Computed values

Task: estimate the r2SCAN ΔSCF on r2SCAN+rVV10 geometries result for an O atom (in C2H2F3O2; bonded to H and C) of reacted CF3COOH (turned into C2H2F3O2 (with H from the slab, on Si)) on H-capped Si(111) with H bonded 1:1 to the top-layer Si atoms (θ = 0.87 nm⁻²) (remark: not checked against measurements; other products may be lower).
Answer: O 1s core-level shift (CLS) from the O with H and C as bonded neighbors in an isolated CF₃COOH molecule -3.12 eV, initial-state O 1s core-level shift vs. O bonded to H and C in gas-phase CF₃COOH -1.48 eV and ΔE_final O 1s vs. O bonded to H and C in CF₃COOH vapour -1.64 eV

Task: estimate the transition-state theory on ωB97M-V//r2SCAN+rVV10 result for the reaction S-H* + AlMe3 → S-AlMe2* + CH4 (first ligand exchange) on Ge(100)-(2×1), SH + H on every dimer, non-alternating (all SH on the same side of the dimer row) (surface supercell of 1.28 nm²) (remark: r2SCAN+rVV10 missed its lab check on barriers).
Answer: base-10 logarithm of the rate constant (s⁻¹) at 300 °C, with the adsorbed state as the initial state 6.5 and base-10 logarithm of the rate constant (s⁻¹) at 400 °C, with the adsorbed state as the initial state 7.4

Task: estimate the harmonic transition-state theory on r2SCAN+rVV10//rev-vdW-DF2 result for the reaction CH3CH2I* → CH3CHI* + H* on Ru(0001) precovered with 9.8 O per nm² (1.02 nm² cell) (remark: the same calculation in rev-vdW-DF2 missed its lab check on clean surfaces' barriers; the layer rearranges into a higher form than its reference, and a lower one may exist; any barrier to entering the layer is left out).
Answer: log10 of the reactive uptake coefficient at 300 °C, excluding site blocking by the layer -2.4

Task: estimate the GGA-PBEsol result for a single Sb adatom on hydroxylated α-Al2O3(0001), with 15.3 bridging OH per nm² (unreacted with the surface) (remark: the same calculation in r2SCAN+rVV10 missed its lab check).
Answer: E_bind vs. free atom (> 0 if bound) 0.59 eV

Q: What does ωB97M-V/SMD//B3LYP-D4 give for Si–Si bond cleavage in the silicon cluster model SiH(SiH₃)(OH)-SiH₃ by OH⁻ in the presence of N(CH₃)₄⁺ in aqueous solution (1 M pre-complexed etchant, +3 explicit H2O, associative route) (remark: this method missed its lab check)?
A: The ΔG‡(25 °C, largest rise from reactants or any earlier minimum) is 53.0 kJ mol⁻¹ and the base-10 logarithm of the per-bond Eyring rate in s⁻¹ at 25 °C and a pre-associated etchant concentration of 1 mol L⁻¹ is 3.5.

Q: What does rev-vdW-DF2//r2SCAN+rVV10 give for the ligand transfer F* + ZrCl4 → Cl* + ZrFCl3, which hands Cl to a top Zn atom (originally bonded to 4 F and 1 O) on fluorinated hexagonal wurtzite (P6_3mc) ZnO(101̄0) with 11.9 F/nm² (cell area 1.34 nm²) (remark: not checked against measurements; other bonds change too; the surface is metastable, as it has a lower form)?
A: The adsorption energy before reaction (negative if bound) is -1.69 eV.

Q: What does GGA-PBEsol give for the vacancy–Y complex (V_{Sc}–Y_{Sc}) in cubic O₃Sc₂ (Ia3̄) (ground-state configuration along the migration path) (remark: a rival form or path lies close; not checked against measurements)?
A: The P_min (q = -3, E_F at VBM), lowest principal value of the elastic dipole tensor P_ij (P > 0 for expansion) is 13.6 eV, the intermediate principal double-force moment of the defect (elastic dipole, positive = expansive), charge -3, Fermi level at the top of the valence band is 18.2 eV and the maximum eigenvalue of the elastic dipole tensor P_ij for q = -3 and E_F = E_VBM (positive = expansive) is 23.4 eV.

Task: estimate the r²SCAN result for a Zn atom (bonded to 4 O; 3.49 Å from the defect) at an O vacancy holding one H (charge -1; as H on metal; the missing O was bonded to 2 Ga and 1 Zn; nearest metals Ga at 1.2 Å, Ga at 1.7 Å, Zn at 2.7 Å, Ga at 3.5 Å and Zn at 3.6 Å) in amorphous gallium-zinc oxide (1:1 Ga:Zn) (remark: such values missed their lab check; a learned potential made the glass; metals trap two of the electrons).
Answer: C_Q(⁶⁷Zn) 17.7 MHz and asymmetry parameter of the nuclear quadrupole interaction 0.46